[DFT-PBEsol] In3Al2P3As2 [Imm2]: volume = 24.3 A^3/atom
[DFT-HSE06] tetragonal RhAg4 [No. 87], -2.4% [001] uniaxial strain: density of states within about 0.2 eV of the Fermi energy = 0.283 states/eV per atom, E_strain = 1.591 meV per atom, uniaxial stress (+ tensile, − compressive) = -1.247 GPa
[MS1] orthorhombic La2Ni8PtSi [No. 71] (remark: doubtful: it includes the strain energy of another functional's geometry): formation energy per atom = -0.43 eV/atom
[DFT-r2SCAN] orthorhombic W2Nb [No. 63]: volume = 16.5 A^3/atom
[optB86b-vdW] ScNi4Ga [Cmmm]: volume = 13.1 A^3/atom
[HISS] rhombohedral VMo4 [No. 166]: theoretical energy band gap = 0.00 eV
[DFT-PBEsol] hexagonal NiVP2 [No. 194]: electrical resistivity at 300 K = 24.3 μΩ·cm
[BEEF-vdW] TaCo3 [I4/mmm]: net magnetization = 0.60 Bohr magnetons per atom